Calculated properties

delafossite copper scandium oxide [R-3m, No. 166] was studied in r2SCAN, of the electrons alone, at long wavelengths, where its index of refraction (n) equals 2.347 and its birefringence Δn equals 0.190.

BaPbTi2O6 [Amm2] was studied in HSE06, where its calculated min. direct gap equals 3.94 eV.

Within r2SCAN, tetragonal thorium dicarbide [I4/mmm, No. 139] is found to have a lowest of the three principal plasma energies of 6.30 eV, a solar absorptance αs (flat surface) of 20 %, a LSPR quality factor −ε′/ε″ (λ = 633 nm) of 6.49, a reflectivity at 633 nm of 91 % and a visible light transmittance of a film 10 nm thick of 76 %.

Within r2SCAN+rVV10, Ba2PoO4 [I4/mmm] is found to have a calculated energy band gap of 0.51 eV.

Within r2SCAN, orthorhombic AlBeSi2Th2 [Imm2, No. 44] is found to have a V/N of 20.4 Å^3/atom.

rhombohedral As12Rh3Ru [R-3, No. 148] was studied in a learned potential, quasi-harmonic to first order, on a structure that the potential relaxed and DFT didn't, where its mean linear thermal expansivity at 300 K calculated with a machine-learned force field (MLFF) equals 6.4 ppm/°C, its average linear CTE (300–1000 K, MLIP) equals 6.9 ppm/°C, its Grüneisen γ (300 K, ML potential) equals 1.30, its MLIP-predicted isochoric thermal pressure coefficient at 300 K equals 2.62 MPa/K, its a-axis CTE at 300 K (MLIP) equals 6.5 ppm/°C and its b-axis CTE at 300 K (ML potential) equals 6.5 ppm/°C.

Within r2SCAN+rVV10, monoclinic I3LiRu2Y2 [P2_1/m, No. 11] is found to have a V/N of 28.7 Å^3/atom.

Experiment gives Al2O3 (corundum, R-3c) a size of the birefringence of 0.008 (ruby and sapphire varieties). Experiment gives Al2O3 (sapphire, R-3c) a refractive index of 1.768 (single crystal, at 589.29 nm, 298 K). Al2O3 [Pna21] was studied in PBEsol, of the electrons alone, at long wavelengths, where its index of refraction (n) equals 1.805 and its birefringence Δn equals 0.011.

Within r2SCAN+D3, CdBrF [Pnma] is found to have a V/N of 21.7 Å^3/atom.

Within r2SCAN, CaBiO2Cl [Cmcm] is found to have an E_f of -2.21 eV/atom.

Experiment gives PbSe (rocksalt, Fm-3m) a smallest direct gap of 0.29 eV (300 K). orthorhombic lead selenide [Cmcm, No. 63] was studied in rev-vdW-DF2, where its calculated min. direct gap equals 0.72 eV.

Cs2HfF6 [P-3m1] was studied in r2SCAN, of the electrons alone, at long wavelengths, where its birefringence Δn equals 0.025 and its index of refraction (n) equals 1.512.